compound	space group	case	functional	remark	result	experiment
ordered In0.5Ga0.5ScO3	Cm	-	MACE-MPA-0 (machine-learned potential)	-	highest zone-centre vibration of the computed cell 670.6 cm⁻¹	-
InGa2Al2As5	I-4m2	(100) surface, 4.1 Å film	PET-OMAD-S (machine-learned potential)	-	surface energy 0.6 J/m2	-
TiHfMgO5	C2/m	(100) surface, 10.0 Å thin film	HSEsol	-	computed band gap 4.2 eV	-
B27 titanium monosilicide	-	(001) surface, 9.9 Å thin film	PBEsol	-	surface energy 2.7 J/m2	-
ZrHfLa2O7	Imma	-	r²SCAN	doubtful	mean electron mass 2.20 m_e	-
ordered KAl0.5In0.5Te2	I-42m	-	PBE+D3(BJ)	-	longitudinal speed of sound in a polycrystal 2.980 km/s; transverse speed of sound in a polycrystal 1.758 km/s; elastic Debye temperature 181.9 K	-
L10 NiCu	-	-	PBEsol	-	volume 11 Å³/atom	-
HfS2	P63/mmc	-	LDA (VWN)	doubtful	density of states within about 0.2 eV of the Fermi level 0.146 states/eV per atom	-
GeSSe	-	I-for-S substitution in a sheet, on 1 of 12 sublattice sites	PBEsol	doubtful	substitution energy -0.6 eV	-
ferroelectric lithium metaniobate	-	neutral Nb antisite on the Li site, 40-atom supercell, referenced to the pure elements	r²SCAN	-	defect formation energy 2.8 eV	-
ZrSSe	P3m1	freestanding sheet, 5-layer stack	PBE+D3(BJ)	doubtful	electron affinity 5.3 eV	-
ZrAl3	-	(100) film, about 8 Å thick	PBE	-	density of states within about 0.2 eV of the Fermi level 0.684 states/eV per atom	-
CoTiGe2Si2	R3m	-	PBE	-	density of states within about 0.4 eV of the Fermi level 0.398 states/eV per atom	-
Ti2ZrBa3O9	P-3m1	-	rigid-ion Morse (force field)	-	volume 13 Å³/atom	-
face-centered cubic palladium	-	-	MEAM (force field)	-	longitudinal speed of sound in a polycrystal 4.673 km/s; transverse speed of sound in a polycrystal 2.035 km/s; elastic Debye temperature 279.3 K	longitudinal speed of sound 4540 m/s (fcc, 293 K), transverse speed of sound 1900 m/s (fcc), Debye temperature 270 K (resistivity, high-temperature value, from about a third of theta to theta)
Sn2HfS6	C2/m	-	PBE+D3(BJ)	-	energy of formation -0.9 eV/atom	-
CdPbSeTe	R3m	neutral vacant Pb site, 28-atom supercell, +3% in-plane biaxial strain, (0001)-oriented in the ordered crystal's frame, pure-element reservoirs	LDA	-	defect formation energy 1.6 eV	-
AlGaNAs	R3m	-	MACE-MPA-0 (machine-learned potential)	-	volume 17 Å³/atom	-
Y4ClF3	-	freestanding sheet	PBE	-	work function 3.4 eV	-
As	Cmce	sheet, 1 layer	LDA	-	ionization energy 4.9 eV	-
ordered YGa1.5Al1.5N4	Pm	-	optB88-vdW	-	mean electron mass 0.26 m_e	-
ordered InP0.5As0.5	Pm	-	PBEsol	-	lattice constant a 7.309 Å; lattice constant b 4.225 Å; lattice constant c 10.34 Å	-
NaS2 (disodium tetrasulfide)	I-42d	(110) surface, 10.3 Å thin film	PBE+D3	-	electron affinity 3.6 eV	-
ordered MgSn0.5Si0.5N2	C2	Ga-for-Si substitution, on 1 of 4 sublattice sites	PBE	doubtful: it includes the strain energy of another functional's geometry	substitution energy 3.8 eV	-